When Sc on Y's site in cubic Y2O3 [Ia-3] (charge +1, spin 1/2, on the Y site with 6 O at a mean 2.28 Å, about C1 symmetry, nucleus: Y with 6 O at 2.16 to 2.64 Å, 2.64 Å from the atom with the most spin) is calculated with HSE (remark: the isotropic part lacks core polarization), the A_iso(⁸⁹Y) is 9.10 MHz and the anisotropic ⁸⁹Y hyperfine parameter b (A∥ = a + 2b) is -1.74 MHz.